{"formula": "reaction [NbO(H2PO4)(OH)2(H2O)2] + H3PO4 ⇌ [NbO(H2PO4)2(OH)(H2O)2] + H2O in aqueous solution", "case": "ligand, in any protonation state: phosphate", "xc": "ωB97M-V/SMD//B3LYP-D4 with no outer waters", "remark": "not checked against measurements, and ωB97M-V/SMD's mean absolute error on binding constants is 9.3 log units", "log10 of the equilibrium constant at 25 °C": 6.1, "standard Gibbs energy of reaction at 25 °C [kJ/mol]": -35.0}
{"formula": "hydroxylated monoclinic HfO2(-111), with 2.3 terminal OH and 2.3 bridging OH per nm²", "case": "band of the bend of OH bonded to two Hf (the higher in wavenumber of 2 such; one mode per cell) at the reacting site before the step O-H* + GaEt3 → O-GaEt2* + C2H6, 1.3 nm² cell", "xc": "r2SCAN+rVV10", "remark": "such values missed their lab check in r2SCAN+rVV10", "harmonic wavenumber [cm-1]": 1088, "harmonic wavenumber with D in place of H [cm-1]": 789}
{"formula": "adlayer of Cp on Rh(100)", "case": "1.16 nm² cell", "xc": "r2SCAN+rVV10//rev-vdW-DF2", "remark": "not checked against measurements", "mean formation energy per adsorbate (0.9 per nm², against CH4(g) and H2(g)) [eV]": 3.55, "mean formation energy per adsorbate (1.7 per nm², against CH4(g) and H2(g)) [eV]": 3.59, "mean formation energy per adsorbate (2.6 per nm², against CH4(g) and H2(g)) [eV]": 3.72, "mean formation energy per adsorbate (3.4 per nm², against CH4(g) and H2(g)) [eV]": 3.79}
{"formula": "rutile TiO2 with 1 Ti replaced by In and 1 by Ta in a supercell of 16 formula units", "case": "lowest arrangement found, stress-free, space group Cm", "xc": "DFT (PBEsol)", "remark": "not checked against measurements; the rutile cell can't hold a distortion that may lower it", "calculated band gap [eV]": 1.92}
{"formula": "Si(110) with adsorbed H covering the rest of the surface", "case": "band of the Si-H stretch of SiH bonded to Ge and two Si (one mode per cell) at the reacting site after the step SiH2Cl2(g) → SiH2Cl* + Cl* (at two bonded surface atoms (bare Si and bare Ge)), 1.3 nm² cell", "xc": "rev-vdW-DF2", "remark": "the product may have lower forms", "mean length of the stretching bonds [Å]": 1.507}
{"formula": "4H polytype of SiC (P6₃mc) with zinc substituted for 2.78% of its silicon atoms (1.3×10²¹ dopants per cm³)", "case": "periodic array of neutral dopants, site beside 4 C (hexagonal), at the undoped r2SCAN lattice, a competing form, moved to the site beside 4 C (quasi-cubic), site symmetry 3m", "xc": "r2SCAN meta-GGA", "remark": "not checked against measurements", "energy relative to the preferred form with site symmetry 3m [eV]": 0.05, "mean nearest-neighbor distance of Zn [Å]": 2.034, "shortest nearest-neighbor distance of Zn [Å]": 1.987, "longest nearest-neighbor distance of Zn [Å]": 2.049, "displacement of Zn from the lattice site [Å]": 0.05, "magnetic moment per dopant [μB]": 0.12}
{"formula": "amorphous In2O3", "case": "O atom (bonded to 4 In; 2.66 Å from the defect) at an O vacancy with one H 2.8 Å away (charge -1; as H on metal; the missing O was bonded to 4 In; the metals nearest to the vacant site are In at 1.8 Å, In at 2.1 Å, In at 2.1 Å, In at 2.6 Å and In at 3.7 Å)", "xc": "r2SCAN meta-GGA", "remark": "not checked against measurements; a learned potential made the glass; it may ionize in a larger cell; metals trap two of the electrons, and in HSE06 such forms are almost never as stable as charge +1; without the cell's charged background, about 0.2 eV higher per unit of positive charge; with the core hole its sign may differ", "initial-state O 1s binding-energy shift (relative to its element's mean in the defect-free film) [eV]": 0.38, "initial-state O 1s binding-energy shift (relative to the same atom without the defect) [eV]": 0.23}
{"formula": "Mo(110) surface with a 1/2 ML (2×1) oxygen overlayer in threefold sites", "case": "C atom (bonded to H and 2 C, and to Mo of the surface) of intact adsorbed (benzene)(1,3-cyclohexadiene)ruthenium, coverage 0.89 per nm²", "xc": "PBEsol ΔSCF on r2SCAN+rVV10 geometries", "remark": "not checked against measurements; partly dissociated, with a bond stretched by over 18%; at best metastable, as a reacted form is lower", "core-level C 1s binding-energy shift (relative to C bonded to H, 2 C and Ru in gaseous Ru(C6H6)(chd), a mean over 6 such atoms, after adding the adsorbate-free surface's work function) [eV]": -1.17}
{"formula": "oxygen interstitial near the heterointerface of an amorphous Al2O3 film on amorphous InGaZnO4", "case": "4.1 Å into the amorphous InGaZnO4 from interface 2, bonded to 1 Ga + 1 O + 1 Zn at charge 0, bonded to 1 Al + 2 In + 1 Zn at charge -2", "xc": "HSE06 hybrid DFT", "remark": "one site in one model; a metastable level; includes a wider rearrangement of the stack; not converged with the cell's size; its depth differs with its charge; this method missed its lab check; includes rebonding", "vertical level above valence band of amorphous InGaZnO4 (charge -1 to -2) [eV]": 2.99, "relaxation energy after the vertical transition (charge -1 to -2) [eV]": 1.91, "mass-weighted displacement ΔQ between the charge states (-1/-2) [amu^½ Å]": 8.7}
{"formula": "amorphous In-Ga-Zn oxide (In:Ga:Zn = 3:1:1)", "case": "Ga atom (bonded to 5 O at 1.85 to 2.23 Å), defect-free, quenched sample 7", "xc": "LAK on r2SCAN geometries", "remark": "such values missed their lab check; a learned potential made the glass", "quadrupole coupling C_Q of ⁷¹Ga [MHz]": 13.6}
{"formula": "Si dangling bond plus S, back-bonded to two Si and one O, near the interface of a HfO2/SiO2 stack on Si(001)", "case": "0.6 Å into the Si from interface 1, the upper (001) face of Si against SiO2", "xc": "HSE06 hybrid DFT", "remark": "one site in one model; the site was built around H, so may be tight; a lower structure may be missing; the passivant also bonds to other atoms; a nearby site is lower; a lower state of another sort isn't counted; not checked against measurements", "binding energy (positive if bound) relative to a free S atom (charge +1 before and after) [eV]": 2.71}
{"formula": "iridium monosilicide (IrSi)", "sg": "Pnma, orthorhombic", "case": "interstitial Cl (Cl(i)) diffusion, in the fastest direction, along [010], under 1 bar of Cl2, as if the solution stayed dilute and no compound formed", "xc": "r2SCAN + harmonic transition-state theory", "remark": "not checked against measurements; the small cell strains the interstitial, raising its energy; the small cell strains the saddle, raising its energy", "log10 of the permeability in atoms/(m s) (100 °C)": -62.8, "log10 of the permeability in atoms/(m s) (400 °C)": -27.2, "log10 of the permeability in atoms/(m s) (800 °C)": -10.6}
{"formula": "wz-Al0.75Sc0.25N with O impurities on 6.25% of anion lattice sites, compensated by vacancies on 2.08% of cation lattice sites", "case": "(0001) film at +2% biaxial strain, one quasi-random Al35Sc12N45O3 cell, uniform polarization reversal through the layered hexagonal structure", "xc": "r2SCAN meta-GGA", "remark": "the same calculation in r2SCAN+rVV10 missed its lab check; real films switch at far lower fields", "intrinsic coercive field from the path's steepest slope (forward) [MV/cm]": 20.2, "intrinsic coercive field from the path's steepest slope (backward) [MV/cm]": 18.4}
{"formula": "hydroxylated (0001) surface of α-Al2O3 with a bridging OH density of 15.3 nm⁻²", "case": "O atom (in CH3AlClO3; bonded to 2 O) of the adsorbed product of the step O-AlMeCl* + O3 → O-AlCl(CH2-OOOH)* (earlier: AlMe2Cl monomer binds at O-H and loses Me as CH4), coverage 0.73 per nm²", "xc": "r2SCAN on r2SCAN+rVV10 geometries", "remark": "the product may have lower forms; less sure, as electrons probably drifted into a level that the hole pulls down", "Bader charge of O (with the core hole, counting its charge) [e]": 0.05, "adsorbate's gain of Bader electrons with the core hole (which overstates the charge transfer)": 0.13}
{"formula": "Ge(100)-(2×1) slab with one OH at the same end of every dimer in a row and one H at the opposite end", "case": "surface O atom (bonded to Ge, and to Al of the adsorbate; level with the adsorbate-free surface's top heavy atom) beside the adsorbed product of the step O-H* + AlMe3 → O-AlMe2* + CH4, coverage 0.78 per nm²", "xc": "HSE06 ΔSCF on r2SCAN+rVV10 geometries", "remark": "its lab check passed, but had no case like this; the product may have lower forms", "core-level O 1s binding energy (from the vacuum level of the adsorbate-free surface, calibrated to one measured line) [eV]": 534.24}
{"formula": "gallium mononitride (GaN)", "case": "complex formed by Ga-site Mn and N-site As (Mn(Ga)–As(N)), charge -1, spin 5/2, about C3v symmetry, nucleus: Ga with 4 N at 1.90 to 1.99 Å, 2.84 Å from the atom with the most spin, mean of 3 alike", "xc": "r2SCAN on HSE06 geometries", "remark": "the isotropic part lacks core polarization; in a test radical the isotropic part was over 25% off the all-electron value", "isotropic ⁶⁹Ga hyperfine coupling a [MHz]": 1.72, "axial ⁶⁹Ga hyperfine coupling b (A∥ = a + 2b) [MHz]": -0.51}